* Al$_2$PBr in P-6m2: vdW-DF-cx theoretical band gap 0.00 eV
* SnReTe$_4$ in P-6m2: DFT (PBEsol) theoretical band gap 0.00 eV
* Hf$_2$ZrSe$_6$ in P-3m1, (0001) in-plane biaxial strain of +1.6%, no out-of-plane cell relaxation: PBE+D3(BJ) theoretical band gap 0.25 eV
* GeSiO4 in Pmn21: DFT (PBE) theoretical band gap 3.28 eV